Calculated properties

r2SCAN+rVV10 gives Rb$_3$Sc$_2$Cl$_9$ (space group R$\bar{3}$c) an elastic modulus c$_{11}$ of 40.8 GPa, an elastic modulus c$_{12}$ of 14.3 GPa, an elastic modulus c$_{13}$ of 9.3 GPa, an elastic modulus c$_{33}$ of 34.8 GPa, an elastic modulus c$_{44}$ of 4.1 GPa and an elastic modulus c$_{14}$ of 0.0 GPa.